First-principles data

With PBEsol+DMFT, we obtain for a neutral vacancy on the Ni sublattice (V_Ni) in tetragonal MgRh₂NiN [P4/mmm] (30-atom host supercell) a max. long-lived d moment (PM state) of 0.130 Bohr magnetons and a largest instantaneous d-shell magnetic moment of 1.207 Bohr magnetons.
With PBEsol+DMFT, we obtain for the tetragonal Ta₂TiO₆ (001) surface [P4₂/mnm] (t_film = 8.9 Å) a max. long-lived d moment (PM state) of 0.020 Bohr magnetons and a largest instantaneous d-shell magnetic moment of 1.180 Bohr magnetons.
Calculations on a neutral vacancy on the Ti sublattice (V_Ti) in tetragonal MgTiCu₄ [P4/mmm] (24-atom host supercell) with PBEsol+DMFT yield a max. long-lived d moment (PM state) of 0.567 Bohr magnetons and a largest instantaneous d-shell magnetic moment of 1.716 Bohr magnetons.
Calculations on the tetragonal PdCo₂Ge₂ (100) surface [P4/mbm] (t_film = 10.2 Å) with PBEsol+DMFT yield a max. long-lived d moment (PM state) of 1.006 Bohr magnetons, a largest instantaneous d-shell magnetic moment of 1.638 Bohr magnetons and a quasiparticle mass enhancement factor m*/mb of 2.243.